Calculated properties

hybrid DFT (HSE06) gives the (110) facet of MnP-type zirconium monotelluride (6.7 Å film) a theoretical band gap E_g of 0.00 eV. DFT-PBEsol gives the (001) facet of Ti-V-Pd compound Ti2VPd8 (C2/m) (11.9 Å film) a surface energy of 2.08 J/m^2. DFT-PBEsol gives the (010) facet of francium sodium iodide Fr2Na3I5 (C2/m) (9.9 Å film) a surface energy of 0.17 J/m^2. DFT (r2SCAN) predicts that a Va(Sc)^0 center in lanthanum yttrium scandium phosphide LaY2ScP4 (P2/m) (32-atom cell, from the pure elements) has an energy of formation of 6.94 eV. vdW-DF2 gives La6SbBi5 (C2/m) a near-Fermi-level density of states (DOS, window half-width ≈ 0.4 eV) of 0.176 states/eV per atom. vdW-DF3-opt1 gives Nb11W (Immm) a near-Fermi-level density of states (DOS, window half-width ≈ 0.4 eV) of 1.332 states/eV per atom. WC gives the (010) surface of RbCo3O6 (C2/m) (16.8 Å film) a near-Fermi-level density of states (DOS, window half-width ≈ 0.2 eV) of 0.580 states/eV per atom, a near-E_F spin polarization of -72.45 % and a largest local magnetic moment (spin contribution) of 1.866 μB. r²SCAN+rVV10 gives Pb2Sn6Se5S3 (Cm) a conduction-band effective mass of 0.20 mₑ. DFT (r2SCAN) predicts that the (100) facet of Ag-Al compound Ag5Al3 (C2/m) (4.6 Å film) has a near-Fermi-level density of states (DOS, window half-width ≈ 0.2 eV) of 0.363 states/eV per atom. DFT (r2SCAN) gives the (010) facet of cesium potassium carbide CsKC2 (Pnma) (8.8 Å film) a VBM depth below vacuum of 3.58 eV. r²SCAN+rVV10 predicts that the (11-20) facet of La-Pt-Al compound La2PtAl (R3m) (13.6 Å film) has a surface energy of 1.27 J/m^2. MS-PBEl gives a sheet of CaGe2As2 (R-3m) (3 layers) a near-Fermi-level density of states (DOS, window half-width ≈ 0.2 eV) of 0.045 states/eV per atom. r²SCAN+D3(BJ) gives the (10-11) facet of magnesium zinc nitride MgZn2N2 (P-3m1) (5.1 Å film) an electron affinity χ of 3.19 eV. MACE-MPA-0 (machine-learned potential) gives Zr2SeS (Imma) a transverse sound velocity v_t of the polycrystalline aggregate of 2.442 km/s and a θ_D^el of 295.5 K. r²SCAN+SOC gives a sheet of WMo4Se10 (Cm) (1 layer) a theoretical minimum vertical band gap of 1.435 eV. Experiment gives bulk Mo0.8W0.2Se2 (alloy, P63/mmc) a smallest direct gap of 1.55 eV (single crystal, 300 K, A exciton transition energy, exciton binding not added, piezoreflectance). hybrid DFT (HSE06) predicts that Ti3AsSe3 (P6_3/m) has a theoretical band gap E_g of 0.00 eV. DFT (r2SCAN) gives a Pd(Pt) center (next to 8 Al and 2 Cu) in Rh-Pt-Cu-Al compound RhPt2CuAl8 (P422) (1 in 4) a lattice parameter along the a axis of 5.986 Å, a cell length c of 5.209 Å, an average distance from the dopant site to its 10 nearest neighbors of 2.605 Å and a per-atom volume change ΔV/V_0 of -0.017 %. MACE-MPA-0 (machine-learned potential) predicts that the (100) facet of Ca-Pt-Al compound CaPtAl (P4/nmm) (6.3 Å film) has a surface energy of 0.96 J/m^2. DFT (LDA) gives the lithium strontium oxide Li2SrO2 (P-3m1) a theoretical band gap E_g of 4.18 eV. DFT-PBEsol predicts that the (11-20) facet of hafnium zirconium bismuth arsenide Hf3ZrBi2As2 (P3m1) (9.8 Å film) has a near-Fermi-level density of states (DOS, window half-width ≈ 0.2 eV) of 0.528 states/eV per atom. DFT (r2SCAN) gives the (11-20) surface of GaB3N3P (P3m1) (7.2 Å film) a theoretical band gap E_g of 0.94 eV. GW (G0W0@r²SCAN) gives a Va(Tl)^0 center in lithium thallium gallium fluoride LiTl2GaF6 (P-3m1) (30-atom cell) a theoretical width of the largest electronic gap close to E_F of 3.796 eV and a theoretical HOMO-LUMO energy gap ΔE_HL of 3.270 eV. DFT (r2SCAN) predicts that a neutral Fe-on-Mn antisite in MnFe3N4 (I-42m) (32-atom cell) has an average outward relaxation of the first-neighbor shell around the defect of 0.013 Å and a max. displacement of host atoms of 0.019 Å. DFT (r2SCAN) predicts that the palladium nickel boride PdNi3B2 (Fmm2) has a lattice parameter along the a axis of 4.389 Å, a lattice parameter b of 7.208 Å and a cell length c of 7.115 Å.